DFT results

ordered Ta0.5Nb0.5P in Pmm2, uniaxial ε_[010] = +2%, ε⊥ = 0 / GGA-PBEsol / ΔE vs. the undeformed cell 6.650 meV atom⁻¹ / uniaxial tensile stress (negative in compression) 6.981 GPa
Nb3VC2 in P3m1, +2.4% shear strain between [0001] and [11-20] / GGA-PBE / ΔE vs. the undeformed cell 0.313 meV atom⁻¹ / τ_shear 0.851 GPa
TiPt4Te6Se4 in P3m1, +2.4% biaxial strain parallel to (0001) / rev-vdW-DF2 / ΔE vs. the undeformed cell 11.61 meV atom⁻¹ / average in-plane stress (σxx + σyy)/2 (tensile > 0) 3.199 GPa
Sc3TaO7 (scandium tantalum oxide) in C2221, +1.6% biaxial strain parallel to (010) / MACE-MPA-0+D3(BJ) (machine-learned potential) / ΔE vs. the undeformed cell 6.427 meV atom⁻¹ / average in-plane stress (σxx + σyy)/2 (tensile > 0) 5.350 GPa
Hf2GeSiO8 in I-4, +1.6% biaxial strain in the (001) plane, other dimensions held / GGA-PBEsol (remark: doubtful) / ΔE vs. the undeformed cell 9.236 meV atom⁻¹
CdZn2SeTe2 in Cm, +2.4% biaxial strain parallel to (010) / PET-OMat-S (machine-learned potential) / ΔE vs. the undeformed cell 8.587 meV atom⁻¹ / average in-plane stress (σxx + σyy)/2 (tensile > 0) 1.895 GPa
CaSrTi2O6 in Pmm2, +0.75% uniaxial strain along [100] / r²SCAN / ΔE vs. the undeformed cell 0.525 meV atom⁻¹ / uniaxial tensile stress (negative in compression) 1.906 GPa
SrSnO3 (strontium tin oxide) in Imma, -1.5% biaxial strain parallel to (001) / PBE+D3(BJ) / ΔE vs. the undeformed cell 5.001 meV atom⁻¹ / average in-plane stress (σxx + σyy)/2 (tensile > 0) -3.975 GPa
TaVN2 (tantalum vanadium nitride) in P-6, -0.75% uniaxial deformation along [1-100] / GGA-PBEsol / ΔE vs. the undeformed cell 0.822 meV atom⁻¹ / uniaxial tensile stress (negative in compression) -3.180 GPa
W2MoSi6 (tungsten molybdenum silicide) in C222, (001) in-plane biaxial strain of +1%, no out-of-plane cell relaxation / PET-OMAD-S+D3(BJ) (machine-learned potential) / ΔE vs. the undeformed cell 4.157 meV atom⁻¹ / average in-plane stress (σxx + σyy)/2 (tensile > 0) 5.009 GPa
HfS2 (hafnium sulfide), freestanding sheet, in-plane strain: -1.5%, biaxial / PET-OMat-S (machine-learned potential) / ΔE vs. the undeformed cell 5.512 meV atom⁻¹ / average in-plane stress σ2D (+ tensile, − compressive) -1.552 N/m
Si2CGe in P3m1, +1.6% biaxial strain parallel to (11-20) / PET-OMat-S (machine-learned potential) / ΔE vs. the undeformed cell 5.406 meV atom⁻¹ / average in-plane stress (σxx + σyy)/2 (tensile > 0) 3.237 GPa
In2CTe in R3m, +1% biaxial strain in the (0001) plane / PET-MAD-S 1.6 (machine-learned potential) / ΔE vs. the undeformed cell 1.913 meV atom⁻¹ / average in-plane stress (σxx + σyy)/2 (tensile > 0) 1.232 GPa
Ca4ZnO5 (calcium zinc oxide) in I4/mmm, +3% uniaxial deformation along [001] / GGA-PBE / ΔE vs. the undeformed cell 5.492 meV atom⁻¹ / uniaxial tensile stress (negative in compression) 4.308 GPa
B1 InN, uniaxial ε_[001] = +1.5%, ε⊥ = 0 / DFT-LDA / ΔE vs. the undeformed cell 2.339 meV atom⁻¹ / uniaxial tensile stress (negative in compression) 4.239 GPa
Ga2BAs3 in Imm2, -2% biaxial strain parallel to (010) / MACE-MPA-0 (machine-learned potential) / ΔE vs. the undeformed cell 7.040 meV atom⁻¹ / average in-plane stress (σxx + σyy)/2 (tensile > 0) -2.825 GPa
Li2NbAsO6 in R3, uniaxial ε_[0001] = +3%, ε⊥ = 0 / GGA-PBEsol / ΔE vs. the undeformed cell 2.649 meV atom⁻¹ / uniaxial tensile stress (negative in compression) 3.196 GPa
Li2NbOsO6 (lithium niobium osmium oxide) in R3, -1.6% biaxial strain parallel to (0001) / SevenNet-0 (machine-learned potential) / ΔE vs. the undeformed cell 2.869 meV atom⁻¹ / average in-plane stress (σxx + σyy)/2 (tensile > 0) -2.705 GPa
Ga6AlP2As5 in Cm, uniaxial ε_[100] = +1%, ε⊥ = 0 / SevenNet-l3i5 (machine-learned potential) / ΔE vs. the undeformed cell 0.704 meV atom⁻¹ / uniaxial tensile stress (negative in compression) 0.992 GPa
RuNi3Si4 (ruthenium nickel silicide) in Pm, +1% biaxial strain parallel to (001) / CHGNet 0.3.0 (machine-learned potential) / ΔE vs. the undeformed cell 0.782 meV atom⁻¹ / average in-plane stress (σxx + σyy)/2 (tensile > 0) 1.048 GPa
Mg2TiO4 (magnesium titanium oxide) in P4122, -1.5% biaxial strain parallel to (001) / PET-OMat-S (machine-learned potential) / ΔE vs. the undeformed cell 2.988 meV atom⁻¹ / average in-plane stress (σxx + σyy)/2 (tensile > 0) -2.984 GPa
wurtzite BeO in P63mc, +1.6% uniaxial deformation along [0001] / Tersoff (force field) / ΔE vs. the undeformed cell 2.828 meV atom⁻¹ / uniaxial tensile stress (negative in compression) 7.588 GPa
L10 FeNi in P4/mmm, +2% biaxial strain in the (001) plane, other dimensions held / GGA-PBEsol (remark: doubtful) / ΔE vs. the undeformed cell 10.77 meV atom⁻¹
Cd4Zn2SSe5 in P3m1, -0.5% biaxial strain in the (0001) plane / Stillinger-Weber (force field) / ΔE vs. the undeformed cell 0.512 meV atom⁻¹ / average in-plane stress (σxx + σyy)/2 (tensile > 0) -0.651 GPa